DFT results

Task: estimate the r²SCAN result for Ca<sub>2</sub>Zr<sub>7</sub>O<sub>16</sub> (calcium zirconium oxide) in P-1.
Answer: bulk modulus 187 GPa

Task: estimate the r²SCAN result for a (10-10)-oriented surface of YZr<sub>2</sub>B<sub>6</sub> (yttrium zirconium boride) in P6/mmm.
Answer: surface energy 2.90 J/m2